Calculated properties

Formula; Case; Functional; sum of the atomic-sphere magnetic moments of the departing fragment at 13.07 fs [μB]; sum of the atomic-sphere magnetic moments of the departing fragment at 23.72 fs [μB]; sum of the atomic-sphere magnetic moments of the departing fragment at 37.65 fs [μB]; sum of the atomic-sphere magnetic moments of the departing fragment at 52.64 fs [μB]; sum of the atomic-sphere magnetic moments of the departing fragment at 69.54 fs [μB]; sum of the atomic-sphere magnetic moments of the departing fragment at 90.71 fs [μB]
fluorine-modified reconstructed m-HfO2(001), with O replaced by 2 F (2.8 per 100 Å²); recoil ejection of HfF from the surface, kick along the outward normal to the group HfF as a whole with ligands that it shared with its neighbours, which has 4 Hf-O, 1 Hf-F and 1 F-Hf bonds to the surface and whose Hf lies 1.21 Å below the highest atom, 1.06 nm² cell at 0 K, one trajectory after a recoil of 21.16 eV, the departing fragment being the kicked atoms with any ligands that hung on them, less any that have broken away; r2SCAN molecular dynamics; 0.00; 0.00; 0.00; 0.00; 0.00; 0.00